Simulation summary

Task: estimate the r2SCAN+rVV10 result for initially unpassivated RuAl(110) with bromine adsorbed to an areal density of 12.0 atoms/nm² (surface area of 1.00 nm² per cell) (remark: a rebuilt layer, which a real surface needn't reach; r2SCAN+rVV10's magnetism here may be an artefact).
Answer: broken back-bond count per simulation cell 6

Q: What does r2SCAN+rVV10 give for a surface O atom (bonded to Si, and to Hf of the adsorbate; 0.4 Å below the adsorbate-free surface's top heavy atom) beside the adsorbed product of the step O-Hf(C5H5)(NMe2)2* + iPrOH → O-Hf(C5H5)(NMe2)(OiPr)* + HNMe2 (earlier: HfCp(NMe2)3 binds at O-H and loses NMe2 as HNMe2) on α-cristobalite SiO₂(101) slab with single (Q3) silanols at a coverage of 4.9 nm⁻² (coverage 0.61 × 10¹⁴ cm⁻²) (remark: the product may have lower forms)?
A: The oxygen–silicon bond length is 1.59 Å and the d(O–Hf_ads) is 1.96 Å.

Task: estimate the optB88-vdW//rev-vdW-DF2 result for MoH2Cp2 adsorbed on Mo(110) precovered with 11.4 NH per nm² (in-plane cell area 1.75 nm²) (remark: the same calculation in rev-vdW-DF2 missed its lab check on clean surfaces; it may split as it lands).
Answer: chemisorption or physisorption energy (negative if bound) -0.96 eV

Q: What does r2SCAN + T-matrix and Boltzmann transport give for substitutional Cu on the Ge site (Cu_Ge) in zinc blende GeSi (space group F4̄3m) (ordered host, 1×10²⁰ defects per cm³ in charge state -1, excluding free-carrier scattering) (remark: this method missed its lab check on dopants that give free carriers; rough, as its electronic state depends on the k-points; the real, disordered material conducts heat much less well; sensitive to a small gap between the defect's levels)?
A: The LTC at 300 K with the defect modelled solely by its mass difference ΔM is 124 W/(m K) and the κ_L (300 K, defect IFC perturbation only) is 29.0 W/(m K).